DFT results

| Compound | Symmetry | Theory | Result |
|---|---|---|---|
| (041)-oriented BaMg$_2$Pt surface | Cmcm, no. 63 | r2SCAN+rVV10 | work function Φ 2.92 eV |
| Si: silicon with 2 O and 1 Si added, structure 139d8d | - | PBEsol | energy relative to the initial configuration -0.03 eV |